Simulation summary

formula & symmetry & system & method & remark & result \\
\hline
Al3Sc & Pm-3m & Al vacancy & RPBE + transition-state theory with r2SCAN vibrations & the same calculation in r2SCAN missed its lab check on diffusion in compounds & log10 D$_{d}$ (D$_{d}$ in cm²/s, diffusivity of the defect itself, T = 300 °C) -9.7 \\
bare RuAl(110) & - & Si atom (in SiH; bonded to H, and to 2 Ru of the surface; one of 2 alike) of reacted Si2H6 (split into 2 × SiH (on Ru) and 4 × H (on Ru)), coverage 1.00 per nm² & r2SCAN ΔSCF on r2SCAN+rVV10 geometries & not checked against measurements; other products may be lower & Si 2p3/2 core-level shift relative to Si bonded to 3 H and one Si in gas-phase Si$_{2}$H$_{6}$ after adding the work function of the adsorbate-free surface -2.72 eV; silicon 2p3/2 binding energy shift excluding final-state relaxation (measured from Si with 3 H and one Si as bonded neighbours in Si$_{2}$H$_{6}$ vapour, aligned to the vacuum level by adding the adsorbate-free work function) 0.79 eV; final-state contribution to the Si 2p3/2 core-level shift relative to Si bonded to 3 H and Si in gas-phase Si$_{2}$H$_{6}$ after adding the work function of the adsorbate-free surface -3.51 eV \\